Computed values

With r2SCAN+rVV10, we obtain for ErNaCs2Br6 [Fm-3m] an electron effective mass for density of states calculations of 3.5 mₑ, a conduction band effective density of states Nc at room temperature of 1.7e+20 per cm³, an energy difference between the first and second conduction bands of 0.00 eV, a hole effective mass mp* of 1.8 mₑ, a hole DOS effective mass of 6.9 mₑ and a valence-band effective DOS at room temperature of 4.5e+20 per cm³.
With r²SCAN, we obtain for BiIn3Pd4Sr2 [P-4m2] a Bi NQCC (absolute value) of 299 MHz and a highest NQR transition frequency for Bi of 49.8 MHz.
Calculations on Al3Sc9O2 [P-3m1] with r²SCAN yield a N_3d(EF) of Sc in states/(eV·Sc atom) of 0.85, a N_3p(EF) of Al in states/(eV·Al atom) of 0.071 and a N_2p(EF) of O in states/(eV·O atom) of 0.045.
Calculations on LaYNi2Si4 [Amm2] with r²SCAN yield a N_5d(EF) of La in states/(eV·La atom) of 0.47, a N_4f(EF) of La in states/(eV·La atom) of 0.082, a N_4d(EF) of Y in states/(eV·Y atom) of 0.46, a N_3d(EF) of Ni in states/(eV·Ni atom) of 0.35 and a N_3p(EF) of Si in states/(eV·Si atom) of 0.21.